{"formula": "orthorhombic Fe-Pt-Mn compound FePt₂Mn", "sg": "Pmmm, no. 47", "case": "-1% [010] uniaxial strain", "xc": "PET-OMat-S (machine-learned potential)", "energy relative to the unstrained cell [meV/atom]": 0.959, "uniaxial stress, positive in tension [GPa]": -2.233}
{"formula": "Ga4PAs2Sb", "sg": "Pm", "case": "-1.5% biaxial strain in the (100) plane", "xc": "r2SCAN", "energy relative to the unstrained cell [meV/atom]": 5.965, "mean in-plane stress, positive in tension [GPa]": -2.599}
{"formula": "NiPd", "sg": "P-3m1", "case": "-1.5% uniaxial strain along [11-20]", "xc": "EAM (force field)", "energy relative to the unstrained cell [meV/atom]": 1.461, "uniaxial stress, positive in tension [GPa]": -2.457}
{"formula": "tetragonal ordered In₀.₅Al₀.₅P", "sg": "P4̄m2, no. 115", "case": "+1.6% [001] uniaxial strain", "xc": "PBEsol", "energy relative to the unstrained cell [meV/atom]": 1.213, "uniaxial stress, positive in tension [GPa]": 1.105}
{"formula": "γ-CuBr", "sg": "F-43m", "case": "+1% biaxial strain in the (001) plane", "xc": "r2SCAN", "energy relative to the unstrained cell [meV/atom]": 0.405, "mean in-plane stress, positive in tension [GPa]": 0.297}
{"formula": "rhombohedral lithium bismuth titanium oxide LiBiTi₂O₆", "sg": "R3, no. 146", "case": "(0001) in-plane biaxial strain of +3%, no out-of-plane cell relaxation", "xc": "PBEsol", "energy relative to the unstrained cell [meV/atom]": 16.95, "mean in-plane stress, positive in tension [GPa]": 7.986}
{"formula": "rock-salt MgSe", "sg": "Fm-3m", "case": "+2.4% biaxial strain in the (111) plane", "xc": "PBE+D4", "energy relative to the unstrained cell [meV/atom]": 10.15, "mean in-plane stress, positive in tension [GPa]": 3.142}
{"formula": "ScGe2NbO6", "sg": "Amm2", "case": "-2% biaxial strain in the (001) plane", "xc": "PBE", "energy relative to the unstrained cell [meV/atom]": 6.576, "mean in-plane stress, positive in tension [GPa]": -3.619}